DFT results

r²SCAN run on Al6AsP2Sb3 [Cm], Te substituting for As, 1 in 4 finished: calculated largest Eg near the Fermi energy = 0.791 eV, calculated energy gap between occupied and unoccupied states = 0.000 eV
PBE+D3 run on Mg2GeSiN4 [Pc] finished: calculated largest Eg near the Fermi energy = 3.538 eV, calculated energy gap between occupied and unoccupied states = 3.538 eV
mBJ run on ScAlO3 [Cm] finished: calculated largest Eg near the Fermi energy = 5.276 eV, calculated energy gap between occupied and unoccupied states = 5.276 eV
PBE0 run on NbBr4 [C2/m, No. 12], Te on the Br site (site 3 of 3), 12.5% Te finished: calculated largest Eg near the Fermi energy = 1.498 eV, calculated energy gap between occupied and unoccupied states = 1.498 eV, total magnetization of the cell = 1 Bohr magnetons, highest spin moment of any atom = 0.438 Bohr magnetons